Simulation summary

compound  case  method  remark  ΔH(298 K) relative to separated reactants [kJ mol⁻¹]
reactant complex of the gas-phase oxidative addition Ru(dmbd)(CO)2 + HBr → RuH(dmbd)Br(CO)2  singlet; dmbd: 2,3-dimethylbutadiene  ωB97M-V//ωB97X-D3(BJ)  not checked against measurements  -52.6